Calculated properties

| Compound | Symmetry | Method | Remark | Magnetization M [Bohr magnetons per atom] |
|---|---|---|---|---|
| YBi3O6 | R-3 | r2SCAN | - | 0.00 |
| Cu2HgSnSe3S | Cm, monoclinic | r2SCAN | - | 0.00 |
| AlW2O6 | P4_2/mnm, tetragonal | r2SCAN | - | 0.00 |
| TlSmS2 | R-3m, rhombohedral | r2SCAN+rVV10 | 4f moments left out | 0.00 |
| NaBa4SiS4 | I-4, tetragonal | r2SCANh | - | 0.00 |
| Sc2Te3 | R-3m | r2SCANh | - | 0.00 |
| La2AcAl2N3 | I4/mmm | r2SCAN | - | 0.00 |
| Mg19Cd5Te23 | Amm2, orthorhombic | r2SCAN+rVV10 | - | 0.00 |
| Y8MgCd3Se16 | P-4m2 | r2SCAN+rVV10 | - | 0.00 |
| NaCl-type americium monotelluride | - | r2SCAN+rVV10 | - | 3.50 |
| kesterite-type Cu2ZnSiTe4 | - | HSE06 | - | 0.00 |
| LiTi3Cu2 | P4/nmm, tetragonal | r2SCAN+rVV10 | - | 0.00 |